First-principles data

SiH3(NMe2) adsorbed on Ge(100)-(2×1), with one Cl on each dimer atom, coverage 0.78 per nm², reacted: split into SiC2H8NCl (with Cl from the surface, unbound) and H (on Ge), 1 Si-H bond opened by ωB97M-V//r²SCAN+rVV10 (remark: not checked against measurements; other products may be lower) => adsorption energy of the reacted state relative to the gas-phase molecule (negative if exothermic) -1.01 eV
GaEt3 adsorbed on Si(100)-(2×1), with one Cl on each dimer atom, coverage 0.85 per nm², reacted: split into GaC4H10Cl (with Cl from the surface, unbound) and C2H5 (on Si), 1 Ga-C bond opened by rev-vdW-DF2//r²SCAN+rVV10 (remark: not checked against measurements; other products may be lower) => adsorption energy of the reacted state relative to the gas-phase molecule (negative if exothermic) -1.30 eV
AlMe3 adsorbed on Mo(110), with half a layer of O in threefold hollows (2×1), coverage 0.89 per nm², reacted: split into AlC2H6 (on O) and CH3 (on Mo), 1 Al-C bond opened by vdW-DF2 (remark: not checked against measurements; counts from the monomer, though the vapour can be largely dimers; other products may be lower) => adsorption energy of the reacted state relative to the gas-phase molecule (negative if exothermic) -1.83 eV
NH2/α-cristobalite SiO2(101), surface groups: 2.4 OSiMe3 nm⁻² + 2.4 OH nm⁻², coverage 0.61 per nm², reacted: its N on 1 Si, CH3 came loose from the slab, and in the surface 1 Si-C bond opened by ωB97M-V//r²SCAN+rVV10 (remark: not checked against measurements; one of several forms of this termination; other products may be lower) => adsorption energy of the reacted state relative to the gas-phase molecule (negative if exothermic) -0.88 eV
SiMe3(NMe2) adsorbed on bare TiN(111), ending in Ti, coverage 1.08 per nm², reacted: split into SiC4H10N (on Ti), 2 × H (on Ti) and CH3 (on Ti), 1 Si-C and 2 C-H bonds opened by vdW-DF2 (remark: the same calculation in r2SCAN+rVV10 missed its lab check; other products may be lower) => adsorption energy of the reacted state relative to the gas-phase molecule (negative if exothermic) -4.51 eV
H2 adsorbed on the bare (110) facet of W, coverage 0.88 per nm², reacted: split into 2 × H (on W), 1 H-H bond opened by r²SCAN+rVV10 (remark: this method missed its lab check; other products may be lower) => adsorption energy of the reacted state relative to the gas-phase molecule (negative if exothermic) -1.66 eV
Hf(NMe2)4 adsorbed on aminated monoclinic HfO2(001), with 3.8 bridging NH2 and 3.8 bridging OH per nm², coverage 0.95 per nm², reacted: HfC8H25N4 (with H from the surface, on N and O) by ωB97M-V//r²SCAN+rVV10 (remark: not checked against measurements; the surface is metastable, as it has a lower form; other products may be lower) => adsorption energy of the reacted state relative to the gas-phase molecule (negative if exothermic) -2.34 eV
Ti(NMe2)4 adsorbed on bare amorphous InGaZnO4, coverage 0.86 per nm², reacted: split into TiC6H18N3 (on O and Zn) and C2H6N (on Ga), 1 Ti-N bond opened by r²SCAN+rVV10 (remark: not checked against measurements; one small patch, and a learned potential made the glass; other products may be lower) => adsorption energy of the reacted state relative to the gas-phase molecule (negative if exothermic) -3.96 eV
ZnEt2 adsorbed on Si0.5Ge0.5(100), with OH on each dimer's Si and H on its Ge, on alternate sides of the row, coverage 0.82 per nm², reacted: split into ZnC2H5 (on Ge and O) and C2H5 (on Si), 1 Zn-C bond opened by ωB97M-V//r²SCAN+rVV10 (remark: not checked against measurements; one random arrangement of the alloy; other products may be lower) => adsorption energy of the reacted state relative to the gas-phase molecule (negative if exothermic) -1.50 eV
CH2 precursor or reactant on a fluorinated α-Al2O3(0001) surface with 15.3 bridging fluorine atoms per nm², coverage 0.73 per nm², reacted: CH2F (with F from the surface, on Al) by r²SCAN+rVV10 (remark: not checked against measurements; other products may be lower) => adsorption energy of the reacted state relative to the gas-phase molecule (negative if exothermic) -0.34 eV
SiH2I2 on θ = 0.25 ML O (hcp hollows, 2×2) on Ru(0001), coverage 0.99 per nm², reacted: split into SiHI (on O and Ru), H (on Ru) and I (on Ru), 1 Si-H and 1 I-Si bonds opened by r²SCAN+rVV10 (remark: not checked against measurements; other products may be lower) => adsorption energy of the reacted state relative to the gas-phase molecule (negative if exothermic) -4.00 eV
SiF4 on unpassivated AlN(10-10), coverage 1.08 per nm², reacted: split into SiF3 (on Al and N) and F (on Al), 1 Si-F bond opened by ωB97M-V//r²SCAN+rVV10 (remark: not checked against measurements; other products may be lower) => adsorption energy of the reacted state relative to the gas-phase molecule (negative if exothermic) -3.75 eV